| formula | symmetry | functional | volume [Å3/atom] |
|---|---|---|---|
| TlSrSbI6 | P312 | r²SCAN+rVV10 | 45.4 |